Rh3Al16 in Ccce | r2SCAN meta-GGA | second-order elastic constant C11 193 GPa | second-order elastic constant C12 61.0 GPa | second-order elastic constant C13 47.5 GPa | second-order elastic constant C22 281 GPa | second-order elastic constant C23 61.8 GPa | second-order elastic constant C33 195 GPa
Y2ZnSe in R-3m | r2SCAN meta-GGA | Y 4d contribution to N(E_F) in states per eV per Y atom 0.78 | Zn 3d contribution to N(E_F) in states per eV per Zn atom 0.013 | Se 4p contribution to N(E_F) in states per eV per Se atom 0.088
Pd3Se2 in C2/c | HSE06 hybrid DFT | computed band gap 0.00 eV
Ta2V3W in R-3m | r2SCAN meta-GGA (remark: metallic, and in good metals electrons carry most of the heat) | carrier thermal conductivity at 300 K according to the Wiedemann–Franz law 55 W m⁻¹ K⁻¹ | K/μ 2.48 | longitudinal elastic wave velocity (v_l) 5.33 km/s | shear wave velocity 2.73 km/s | mean acoustic wave velocity 3.06 km/s | Debye temperature 365 K | minimum lattice thermal conductivity κ_min 0.97 W m⁻¹ K⁻¹
ScNi4Sn6 in I-42m | r2SCAN meta-GGA | real relative permittivity (n² − k²) at 633 nm 2.9 | imaginary relative permittivity (2nk) at 633 nm 27
LaY2Pd9 in R-3m | r2SCAN meta-GGA | ⟨V_Bader⟩(La) 21.3 Å³ | ⟨V_Bader⟩(Y) 15.4 Å³ | ⟨V_Bader⟩(Pd) 18.9 Å³
Hf3Ru4Sn in Pmmm | r2SCAN meta-GGA | second-order elastic constant C11 389 GPa | second-order elastic constant C12 125 GPa | second-order elastic constant C13 121 GPa | second-order elastic constant C22 349 GPa | second-order elastic constant C23 159 GPa | second-order elastic constant C33 352 GPa
CsBePuSe3 in P21/m | r²SCAN+rVV10 | b-axis hole mass m_h,b 1.4 m_0 | effective mass of holes in the [101] direction 16 m_0
CsRuInH6 in P312 | HSE06 hybrid DFT | computed band gap 3.34 eV
Ca2Pd5Zn2In in P4/mbm | r2SCAN meta-GGA | ⟨V_Bader⟩(Ca) 13.0 Å³ | ⟨V_Bader⟩(Pd) 21.3 Å³ | ⟨V_Bader⟩(Zn) 13.1 Å³ | ⟨V_Bader⟩(In) 18.8 Å³
Mg3Rh2Zn4 in C2/m | r2SCAN meta-GGA | rhodium electric field gradient (V_zz) -4.70 ×10²¹ V/m² | electric field gradient asymmetry η at the rhodium nucleus 0.28
La6RuZn2 in Amm2 | r2SCAN meta-GGA | ⟨V_Bader⟩(La) 28.7 Å³ | ⟨V_Bader⟩(Ru) 28.4 Å³ | ⟨V_Bader⟩(Zn) 30.8 Å³
Cu2Nb8O21 in C2/m | r2SCAN meta-GGA | n(Cu 3d) per atom summed over filled states 9.7 | mean energy of the filled copper 3d states measured from the valence band edge -0.75 eV | n(Nb 4d) per atom summed over filled states 2.5 | mean energy of the filled niobium 4d states measured from the valence band edge -5.93 eV | n(O 2p) per atom summed over filled states 4.8 | mean energy of the filled oxygen 2p states measured from the valence band edge -4.73 eV
Ba6IrPtAu2 in R3 | r2SCAN meta-GGA | computed band gap 0.00 eV
MnTh2Se5 in C2/c | r²SCAN+rVV10 | n(Mn 3d) per atom summed over filled states 5.3 | mean energy of the filled manganese 3d states measured from the valence band edge -3.03 eV | n(Th 6d) per atom summed over filled states 2.3 | n(Th 5f) per atom summed over filled states 0.6 | mean energy of the filled thorium 5f states measured from the valence band edge -2.03 eV | n(Se 4p) per atom summed over filled states 4.6
BiCuSCl2 in Cmcm | r²SCAN+SOC | valence-band spin splitting Δ_v 0.00 meV | coefficient α of the SOC-induced valence-band spin splitting 0.00 eV Å | conduction band spin-splitting energy 0.00 meV | spin-splitting coefficient α_CB 0.00 eV Å